Calculated properties

With r²SCAN+rVV10, we obtain for hexafluorobutadiene adsorbed on fluorinated α-Al2O3(0001), with 15.3 bridging F per nm² (molecular adsorption, coverage 0.73 nm⁻²) (remark: not checked against measurements) an E_ad (negative values indicate attraction to the surface) of -0.45 eV.

Calculations on the TiCl4 adsorbate on the silicon-terminated (111) face of C54-structured TiSi2 already covered by 8.8 additional silicon atoms per square nanometer (cell cross-section 1.36 nm^2) with RPBE//rev-vdW-DF2 (remark: the same calculation in rev-vdW-DF2 missed its lab check on clean surfaces) yield an adsorption energy, with more negative values meaning stronger binding of 0.35 eV and an adsorption energy penalty vs. the clean surface (positive = weaker binding) of -0.33 eV.

With r²SCAN+rVV10, we obtain for acetylacetone (enol) adsorbed on Co(0001), with a full layer of H in fcc hollows (molecular adsorption, coverage 1.19 nm⁻²) (remark: not checked against measurements) an E_ad (negative values indicate attraction to the surface) of -0.63 eV.

With rev-vdW-DF2, we obtain for CO on O-precovered Mo(110) (11.4 O/nm²) (cell cross-section 1.75 nm^2) (remark: this method missed its lab check on clean surfaces; the layer rearranges into a higher form than its reference, and a lower one may exist; the layer has a lower arrangement that the search missed) an adsorption energy, with more negative values meaning stronger binding of -1.31 eV.

Calculations on C6H6 adsorbed on Rh(111) already carrying 7.9 CO adsorbates per square nanometre (cell cross-section 1.01 nm^2) with optB88-vdW//rev-vdW-DF2 (remark: the same calculation in rev-vdW-DF2 missed its lab check on clean surfaces) yield an adsorption energy, with more negative values meaning stronger binding of -1.63 eV.

With ωB97M-V//r²SCAN+rVV10, we obtain for HF adsorbate on Si–CH3-functionalized α-cristobalite SiO2(101) (Si–CH3: 4.9 nm⁻²) (molecular adsorption, coverage 0.61 nm⁻²) (remark: not checked against measurements) an E_ad (negative values indicate attraction to the surface) of -0.42 eV.

With rev-vdW-DF2, we obtain for RuCp2 adsorbed on Ru(0001) (remark: this method missed its lab check) an adsorption energy, with more negative values meaning stronger binding of -1.14 eV and a formation energy referenced to solid Ru and gas-phase CH4 and H2 of 10.83 eV.

Calculations on AlMe2(OiPr) adsorbed on AlN(0001), with NH2 on three in four of the top Al atoms and NH3 on the rest (molecular adsorption, coverage 1.00 nm⁻²) with ωB97M-V//r²SCAN+rVV10 (remark: not checked against measurements; the slab has an unscreened polarization field; counts from the monomer, though the vapour can be largely dimers) yield an E_ad (negative values indicate attraction to the surface) of -1.53 eV.

Calculations on Al(CH3)2Cl adsorbate on RuAl(100), Al-terminated with RPBE//rev-vdW-DF2 (remark: the same calculation in rev-vdW-DF2 missed its lab check) yield an adsorption energy, with more negative values meaning stronger binding of -0.88 eV and an E_form using solid Al and CH4, HCl and H2 gases as references of -0.63 eV.

Calculations on MoF5 on Si-terminated tetragonal MoSi2(112) in the presence of preadsorbed hydrogen (7.3 × 10¹⁴ atoms/cm²) (cell cross-section 1.24 nm^2) with RPBE//rev-vdW-DF2 (remark: the same calculation in rev-vdW-DF2 missed its lab check on clean surfaces; the surface itself rearranges; the layer rearranges into a higher form than its reference, and a lower one may exist) yield an adsorption energy, with more negative values meaning stronger binding of -1.07 eV and an adsorption energy penalty vs. the clean surface (positive = weaker binding) of 0.66 eV.

Calculations on SiMe4 adsorbed on amorphous Si3N4 with 4.3 NH2 and 4.3 NH per nm² (molecular adsorption, coverage 0.86 nm⁻²) with r²SCAN+rVV10 (remark: not checked against measurements; one small patch, and a learned potential made the glass; the surface is metastable, as it has a lower form) yield an E_ad (negative values indicate attraction to the surface) of -0.46 eV.

With r²SCAN+rVV10//rev-vdW-DF2, we obtain for SiH3Cl adsorbed on Si-terminated ZrSi2(021) (axes c < a < b) (remark: the same calculation in rev-vdW-DF2 missed its lab check) an adsorption energy, with more negative values meaning stronger binding of -0.50 eV and a formation energy relative to SiH4(g), HCl(g) and H2(g) of -1.29 eV.